* AlN, Mo_Al: HSE06 distance from the Mo atom to its nearest neighbour, N (charge 0) 2.04 Å, displacement of the Mo atom from the lattice site (charge 0) 0.15 Å, distance from the Mo atom to its nearest neighbour, N (charge -1) 2.09 Å, displacement of the Mo atom from the lattice site (charge -1) 0.11 Å, distance from the Mo atom to its nearest neighbour, N (charge -2) 2.16 Å, displacement of the Mo atom from the lattice site (charge -2) 0.19 Å